* hydroxylated α-cristobalite SiO2(101) with 4.9 single silanols per nm², reaction O-Cu(acac)* + N2H4 → O-Cu(NHNH2)* + Hacac (co-reactant's ligand exchange; following O-H* + Cu(acac)2 → O-Cu(acac)* + Hacac; the grafted Cu is bonded to one O of the surface), 1.63 nm² supercell: RPBE//r²SCAN+rVV10 (remark: r2SCAN+rVV10 missed its lab check on barriers) activation barrier from the adsorbed state 1.20 eV, transition-state energy relative to the separated reactants 0.62 eV, reverse barrier from the adsorbed products 0.10 eV, overall energy barrier including desorption (largest rise from any state to a later one) 1.20 eV
* Ge(111) with every top Ge atom bearing a single F, etch step (*Ge)3GeF + H2O(g) → (*Ge)3Ge(OH) + HF(g) (H2O replacing F), 1.25 nm² supercell: ωB97M-V//r²SCAN+rVV10 with a CCSD(T) cluster correction (remark: r2SCAN+rVV10 missed its lab check on barriers) intrinsic activation energy (relative to the adsorbed reactant) 0.81 eV, transition-state energy relative to the separated reactants 0.27 eV, reverse barrier from the adsorbed products 0.60 eV, overall barrier including desorption (largest rise from any state to a later one) 0.81 eV
* β-Si3N4(0001) surface with 6.0 NH2/nm² and 6.0 NH/nm², reaction N-H* + BEt3 → N-BEt2* + C2H6 (first ligand exchange), cell area 1.50 nm²: rev-vdW-DF2//r²SCAN+rVV10 (remark: r2SCAN+rVV10 missed its lab check on barriers) E_a (from the adsorbed state) 1.50 eV, transition-state energy relative to the separated reactants 0.60 eV, reverse barrier from the adsorbed products 2.27 eV, overall energy barrier including desorption (largest rise from any state to a subsequent one) 1.50 eV
* otherwise saturated H/Si(001)-(2×1) surface, reaction GeCl3* + H* → GeCl2* + HCl(g) (elimination from an adsorbed fragment; the group's Cl leaves with the other site's H) at the two atoms of one dimer (Si-GeCl3 and Si-H), cell area 2.36 nm²: HSE06-D3(BJ)//r²SCAN+rVV10 (remark: not checked against measurements; the saddle may be that of another motion) activation energy 2.74 eV